Calculated properties

With PET-OMat-S (machine-learned potential), we obtain for GaIrS [#31] a frequency of the lowest Γ-point optical mode (negative values denote imaginary frequencies) of 96.60 1/cm, a direction-averaged lattice contribution to the thermal conductivity at room temperature of 14.37 W m-1 K-1 and an isotropic average of the lattice thermal conductivity tensor at room temperature in the absence of isotopic disorder of 14.87 W m-1 K-1.